First-principles data

## V<sub>6</sub>SnGe (Pm-3), -1.5% equibiaxial strain in (001)
PBE results
density: 7.264 g/cm3
average nearest-neighbor distance ⟨d<sub>NN</sub>⟩: 2.404 angstrom
shortest bond length from V to its first coordination sphere: 2.228 angstrom
distance from V to its farthest first-shell neighbor: 3.022 angstrom
(001) out-of-plane strain: 1.560 %